Computed values

With revPBE, we obtain for MoRu2Al (Fm-3m) (at 3 GPa) a near-Fermi-level density of states (DOS, window half-width ≈ 0.2 eV) of 0.960 states/eV per atom and a mean carrier speed at the Fermi energy of 2.372 10⁵ m/s.